Q: What does r²SCAN give for CsNbO(P2O7) (P21/c)?
A: The energy offset between the first and second valence bands is 0.00 eV.